{"formula": "CsKIn2Pb2", "sg": "P4mm", "xc": "r²SCAN+rVV10", "remark": "doubtful", "mean density of states in a window of roughly ±0.2 eV centred on EF [states/eV per atom]": 0.175}
{"formula": "PdSb2", "sg": "Pnnm", "xc": "optB88-vdW", "mean density of states in a window of roughly ±0.2 eV centred on EF [states/eV per atom]": 0.429}
{"formula": "ScMgPt2Al", "sg": "I-4m2", "xc": "DFT (PBEsol)", "mean density of states in a window of roughly ±0.2 eV centred on EF [states/eV per atom]": 0.528, "elastic stiffness c11 [GPa]": 117.0, "elastic stiffness c12 [GPa]": 121.1, "elastic stiffness c13 [GPa]": 107.3, "elastic stiffness c33 [GPa]": 232.7, "elastic stiffness c44 [GPa]": 18.05}
{"formula": "PtNi3", "sg": "R-3m", "xc": "DFT-LDA", "mean density of states in a window of roughly ±0.2 eV centred on EF [states/eV per atom]": 1.732, "mean carrier speed at the Fermi energy [10⁵ m/s]": 2.529, "near-EF spin polarization [%]": -74.91, "maximum spin magnetic moment on a single atom [μB]": 0.672}
{"formula": "Ni2CuSn", "sg": "I4/mmm", "case": "+1% biaxial strain in the (001) plane", "xc": "DFT (PBEsol)", "mean density of states in a window of roughly ±0.2 eV centred on EF [states/eV per atom]": 0.581, "mean carrier speed at the Fermi energy [10⁵ m/s]": 5.118, "total energy per atom referenced to zero strain [meV/atom]": 0.657, "mean in-plane stress (negative in compression) [GPa]": 0.593}
{"formula": "Ti2VSi3", "sg": "Amm2", "case": "at 8 GPa", "xc": "DFT (PBEsol)", "mean density of states in a window of roughly ±0.2 eV centred on EF [states/eV per atom]": 0.613}
{"formula": "WTi3CN", "sg": "Amm2", "xc": "optB88-vdW", "mean density of states in a window of roughly ±0.2 eV centred on EF [states/eV per atom]": 0.540}
{"formula": "BaLaCuSe4", "sg": "I4mm", "xc": "r2SCAN meta-GGA", "mean density of states in a window of roughly ±0.2 eV centred on EF [states/eV per atom]": 0.263}
{"formula": "VZn3Cu2", "sg": "P4/mmm", "xc": "MS-PBEl", "mean density of states in a window of roughly ±0.2 eV centred on EF [states/eV per atom]": 0.430}
{"formula": "Ta5NbC4", "sg": "P4/m", "case": "at 3 GPa", "xc": "r²SCAN+SOC", "mean density of states in a window of roughly ±0.2 eV centred on EF [states/eV per atom]": 0.383}
{"formula": "Ba2Sr3Pd", "sg": "Immm", "case": "-0.8% biaxial strain in the (001) plane", "xc": "HSE06 hybrid DFT", "mean density of states in a window of roughly ±0.2 eV centred on EF [states/eV per atom]": 0.775, "total energy per atom referenced to zero strain [meV/atom]": 0.642, "mean in-plane stress (negative in compression) [GPa]": -0.253}
{"formula": "Ba2Zn4AlGaSn2", "sg": "Amm2", "xc": "r²SCAN+rVV10", "remark": "doubtful", "mean density of states in a window of roughly ±0.2 eV centred on EF [states/eV per atom]": 0.364}